Calculated properties

When the CuLiClBr(11-20) surface (P3m1) (5.8 Å slab) is calculated with r²SCAN, the EA is 2.63 eV.
When a sheet of CuSnO2 (P4mm) (3 layers) is calculated with PBE+D3(BJ) (remark: doubtful), the density of states within about 0.2 eV of the Fermi energy is 0.364 states/eV per atom.
When a sheet of BiSbTe3 (R3m) (3 layers) is calculated with HSE (remark: doubtful), the VBM depth below vacuum is 5.00 eV.
When a gallium-for-silicon substitution in MnP-type nickel monosilicide (Pnma) (1 out of 16) is calculated with r²SCAN+rVV10 (remark: doubtful: it includes the strain energy of another functional's geometry), the substitution energy is 0.20 eV.
We ran GGA-PBEsol on MgCa3F8 (Pm-3m) and found that its ε_s is 10.2.
When the ordered Sc0.5Al0.5N(11-20) surface (P3m1) (6.7 Å slab) is calculated with HSE, the VBM depth below vacuum is 5.07 eV.
We ran GGA-PBE on the cinnabar-type mercury selenide(10-10) surface (6.1 Å slab) (remark: doubtful: it includes the strain energy of another functional's geometry) and found that its surface energy is 0.25 J m⁻².
Experimentally, Mo (bcc, Im-3m) has a mean surface energy of 2.2 J/m². When the body-centered cubic molybdenum(110) surface (4.4 Å slab) is calculated with MEAM (force field), the surface energy is 2.84 J m⁻².
We ran LDA on a chlorine-for-iodine substitution in Ta2Se8I (I422) (1 out of 4) (remark: doubtful: the cells may differ in a second way, such as a distortion that only some of them made, so their differences needn't come from the stated change) and found that its calculated occupied-unoccupied gap is 0.188 eV.
We ran GGA-PBEsol on the WTaN2(11-20) surface (P3m1) (6.1 Å slab) (remark: doubtful: the cells may differ in a second way, such as a distortion that only some of them made, so their differences needn't come from the stated change) and found that its surface energy is 1.47 J m⁻².
We ran GGA-PBEsol on AgLiBaGeSe4 (I-4) and found that its compression modulus is 39 GPa.
We ran r²SCAN on a bismuth-for-nickel substitution in TiNi4SiO8 (F-43m) (1 out of 8) and found that its total spin moment m_s of the cell is 13 μ_B and its maximum site-projected spin moment is 1.637 μ_B.
We ran PBEsol+D3(BJ) on a tellurium-for-sulfur substitution (site 2 of 3) in a sheet of ordered GeS1.5Se0.5 (1 out of 18) (remark: doubtful) and found that its VBM depth below vacuum is 5.95 eV.
We ran r²SCAN on a neutral vacancy on the gallium sublattice (site 5 of 5) in ordered GaAs0.6Sb0.4 (Cm) (30 atoms per supercell) (remark: doubtful) and found that its total spin moment m_s of the cell is 0.334 μ_B and its maximum site-projected spin moment is 0.045 μ_B.
We ran GGA-PBE on the L12 Cu3Au(111) surface (Pm-3m) (12.9 Å slab) and found that its workfunction is 4.46 eV.
When the CsCl-type IrY(110) surface (19.1 Å slab) is calculated with LDA (remark: doubtful), the density of states within about 0.2 eV of the Fermi energy is 0.574 states/eV per atom.
We ran PBE+D3(BJ) on ordered W0.5Mo0.5S1.25Te0.75 (Cm) and found that its mean interlayer distance is 6.763 Å.
When NiRuGeSi (P2_1) is calculated with r²SCAN, the formation energy is -0.41 eV/atom.
When ordered W0.5Mo0.5O3 (Pm) is calculated with rVV10, the mean interlayer distance is 7.089 Å.
We ran SevenNet-l3i5 (machine-learned potential) on a (11-20) slab of niobium phosphide (NbP) (P-6m2) (11.5 Å slab) and found that its surface energy is 2.11 J m⁻².
When the (111) surface of antifluorite Rb2S (Fm-3m) (18.1 Å film) is calculated with PBE+D4, the EA is 0.99 eV.
We ran HSE on a sheet of Hf2S2TeSe (remark: doubtful: it includes the strain energy of another functional's geometry) and found that its enthalpy of mixing from the two-dimensional end members HfSSe and HfSTe of the same structure type is 0.357 meV/atom.
We ran PBE+D3 on ordered In0.75Ga0.25Se0.5S0.5 (Pm) and found that its electron effective mass is 0.12 m_0.
We ran LDA on Co3Pt2Ni3 (P-4m2) (under +0.8% of biaxial strain in the (001) plane) and found that its spin polarisation near the Fermi level is -42.85 % and its maximum site-projected spin moment is 1.630 μ_B.